Simulation summary

LiBiO2 (P4/nmm) was studied in r²SCAN+D3(BJ), where its CBM effective mass equals 0.22 m_e.

NaMgAsI6 (P312) was studied in GGA-PBEsol (remark: doubtful), where its mh* (harmonic average over directions) equals 1.311 m_e.

Within MACE-MPA-0 (machine-learned potential), La2NAs (P4/mmm) is found to have an isotropic shear modulus μ (Hill approximation) of 48.66 GPa, an E_VRH of 120.3 GPa, an elastic constant C11 of 140.0 GPa, an elastic constant C12 of 54.37 GPa, an elastic constant C13 of 33.54 GPa and an elastic constant C33 of 160.8 GPa.

In2AlSb3 (I4/mmm) was studied in OFR2, where its density of electronic states g(E) within roughly 0.2 eV on either side of the Fermi level equals 0.600 states/eV per atom.

YAlTa2O8 (P2) was studied in GGA-PBEsol, where its heat of formation equals -3.13 eV/atom.

Within GGA-PBEsol, BaBiO3 (Pm-3m) is found to have a reflectivity at 589 nm of 7.092 %, a n at 589 nm of 1.697, an Im(ñ) at 589 nm of 0.180, a n at 193 nm of 2.297 and an Im(ñ) at 193 nm of 1.377.

Pt5S2Se4Te4 (P3m1) was studied in rev-vdW-DF2, where its density of electronic states g(E) within roughly 0.4 eV on either side of the Fermi level equals 0.354 states/eV per atom.

C10Br8N2 (P21/c) was studied in GW (G0W0 from r²SCAN), where its calculated band gap equals 4.51 eV.

Within GGA-PBEsol, Zr2VFe3 (R-3m) (120° spin configuration) is found to have a cell volume per atom of 13.9 Å³/atom.

Within r²SCAN, Sr2BaAsPO8 (R3m) is found to have a median energy of optical excitations of 11.71 eV.

Within WC, Rb5AgAs2 (R-3m) is found to have a mh* (harmonic average over directions) of 1.071 m_e, an isotropic shear modulus μ (Hill approximation) of 7.55 GPa, an E_VRH of 19.95 GPa, an elastic constant C11 of 33.97 GPa and an elastic constant C12 of 16.29 GPa.

Within PET-OMAD-S (machine-learned potential), HfZr2N2 (Immm) is found to have a cell volume per atom of 14.0 Å³/atom.